{"formula": "a-In–Ga–Zn–O with cation ratio In:Ga:Zn = 2:3:1", "case": "In atom (with a share of the trapped electrons; neighbours O at 2.19, 2.21, 2.22 and 2.33 Å; nearest metal In at 3.25 Å; 2.2 Å from the defect) at an O vacancy (charge 0; the missing O was bonded to 2 In and 1 Ga; nearest metals In at 2.2 Å, In at 2.3 Å, Ga at 2.9 Å, In at 3.0 Å and Zn at 3.4 Å)", "xc": "LAK ΔSCF on r²SCAN geometries", "remark": "not checked against measurements; a learned potential made the glass; it may ionize in a larger cell", "In 3d XPS binding energy shift vs. the mean over In atoms in the defect-free film [eV]": -1.16}
{"formula": "LuAlB4", "sg": "Cmmm, No. 65", "case": "r2SCAN cell and atomic positions, with b > a > c", "xc": "r²SCAN + Boltzmann transport with a constant relaxation time", "remark": "this method missed its lab check on Hall coefficients for a constant mean free path; so anisotropic that a polycrystal's value can lie far from the mean", "ordinary RH at 295 K (H ∥ a, low-field limit, negative if electron-like) [×10⁻¹⁰ m³/C]": -0.982, "ordinary Hall coefficient for B ∥ b and ωcτ ≪ 1 at 295 K (RH < 0 for electrons) [×10⁻¹⁰ m³/C]": 2.72, "low-field ordinary Hall coeff. (295 K, B ∥ c, n-type negative) [×10⁻¹⁰ m³/C]": -5.95, "direction-averaged ordinary low-field Hall coefficient RH at 295 K (negative for electrons) [×10⁻¹⁰ m³/C]": -1.40}
{"formula": "the reactant complex of the gas-phase oxidative addition MoI4 + SiH4 → MoH(SiH3)I4", "case": "triplet", "xc": "ωB97X-D3(BJ)", "entropy change from the isolated reactants at 298 K and 1 bar [J/(mol K)]": -91.1, "q_Hirshfeld (first reactant fragment) [e]": 0.06, "Nα − Nβ on the first reactant fragment": 2.00}
{"formula": "α-Co", "case": "substitutional antimony impurity", "xc": "RPBE", "remark": "this method missed its lab check", "ΔE^f (hydrostatic, ΔV/V0 = -1.5%) [meV]": 161, "ΔE^f (hydrostatic, ΔV/V0 = +1.5%) [meV]": -158, "ΔEf at -2% biaxial strain in the (001) plane [meV]": 295, "ΔEf at +2% biaxial strain in the (001) plane [meV]": -296, "strain-induced shift in formation energy, uniaxial stress along [100], ε = -1% [meV]": 41, "strain-induced shift in formation energy, uniaxial stress along [100], ε = +1% [meV]": -42}
{"formula": "amorphous InGaZnO4 with 6.9 OH/nm²", "case": "reaction O-H* + O-Hf(NEtMe)3* → (O)2Hf(NEtMe)2* + HNEtMe (later ligand exchange; following O-H* + Hf(NEtMe)4 → O-Hf(NEtMe)3* + HNEtMe; the grafted Hf is bonded to two O of the surface), 1.16 nm² surface cell", "xc": "HSE06-D3(BJ)//r²SCAN+rVV10", "remark": "r2SCAN+rVV10 missed its lab check on barriers; a higher saddle may lie on the way; may be largely strain; one patch of a glass that a learned potential made; other bonds change too", "overall activation energy, largest rise from any state to a later one, with desorption included [eV]": 2.48}
{"formula": "reaction Rh(acac)3* → Rh(CH3C(O)CHC(CH2)O)(acac)2* + H* on Rh(111) precovered with 3.8 NH per nm²", "case": "1.57 nm² cell, acac: acetylacetonate", "xc": "harmonic transition-state theory on r²SCAN+rVV10//rev-vdW-DF2", "remark": "the same calculation in rev-vdW-DF2 missed its lab check on clean surfaces' barriers; the slab's lower magnetic state isn't used; may be too fast, as any rise to the separated fragments isn't counted", "log₁₀ of the forward rate constant kf (s⁻¹) at 200 °C": 9.6, "log₁₀ of the forward rate constant kf (s⁻¹) at 300 °C": 10.4, "log₁₀ of the forward rate constant kf (s⁻¹) at 400 °C": 10.9}
{"formula": "oxygen vacancy in amorphous In–Zn–O (In:Zn = 1:3)", "case": "153-atom supercell, sample 1", "xc": "DFT (r2SCAN)", "remark": "a learned potential made the glass; not checked against measurements; the RPA puts such levels lower in energy", "CTL (+2/0) depth from the CBM, most stable site at each charge [eV]": -0.41}
{"formula": "a-In–Ga–Zn–O with cation ratio In:Ga:Zn = 1:3:2", "case": "Zn atom (bonded to 4 O; 3.87 Å from the defect) at an O vacancy (charge +2; the missing O was bonded to 1 Ga and 2 Zn; nearest metals Zn at 2.4 Å, Zn at 2.6 Å, Ga at 2.8 Å, Ga at 3.4 Å and Ga at 3.4 Å)", "xc": "HSE06 on r²SCAN geometries", "remark": "such values missed their lab check; a learned potential made the glass", "QCC C_Q for Zn-67 [MHz]": 15.1}
{"formula": "NH2 adsorbed on amorphous Si2N2O with 1.7 NH2, 3.4 OH and 3.4 NH per nm²", "case": "molecularly adsorbed at 0.85 per nm²", "xc": "r²SCAN+rVV10", "remark": "one small patch, and a learned potential made the glass; the surface is metastable, as it has a lower form; a bond of the surface opens", "d_min(N_ads-Si_surf) [angstrom]": 1.70, "N-H(ads)···O hydrogen bond length (shortest, H···O) [angstrom]": 2.12, "maximum change in N–H bond length upon adsorption [angstrom]": -0.019}
{"formula": "decomposition step of surface-bound cyclic C(CH2CH3)CH2CH2CH2CH2 to cyclic C(CH2CH3)CH2CH2CH2CH plus adsorbed H on Al/Co-terminated CoAl(110)", "xc": "rev-vdW-DF2", "remark": "this method missed its lab check; no saddle, as the path falls straight to the products", "top of the proposed energy profile, referenced to the adsorbed reactant [eV]": 0.01}
{"formula": "IrAl", "sg": "Pm-3m, No. 221", "case": "interstitial iridium, Ir-Ir dumbbell on the Ir site, approximately along ⟨101⟩", "xc": "PBEsol + dilute-defect thermodynamics with r²SCAN vibrations", "remark": "not checked against measurements; pairs of vacancies form at almost no cost in this crystal", "log10 of the equilibrium defect concentration per lattice site at 400 °C in the stoichiometric crystal": -52.6, "log₁₀ of the thermal-equilibrium defect concentration per lattice site at 400 °C for an 0.2 at.% Al excess": -53.3, "log₁₀ of the thermal-equilibrium defect concentration per lattice site at 400 °C for an 0.2 at.% Ir excess": -51.9}
{"formula": "clean ruthenium (0001) surface", "case": "reaction Ru(acac)2(CO)2 → Ru(acac)2(CO)* + CO* (Ru(acac)2(CO)2 = bis(acetylacetonato)dicarbonylruthenium) at a full inhibitor layer of aniline (bound by aniline → C6H6N* + ½ H2; 1.9 per nm²), less one molecule per cell,, 10 Pa gas pressure, 1.57 nm² cell", "xc": "transition-state theory on rev-vdW-DF2//r²SCAN+rVV10", "remark": "not checked against measurements; with estimated vibrations", "log10 of net reaction events per site per second at 150 °C, disregarding competing reactions": 4.1, "log10 of net reaction events per site per second at 250 °C, disregarding competing reactions": 4.1, "log10 of net reaction events per site per second at 350 °C, disregarding competing reactions": 3.9}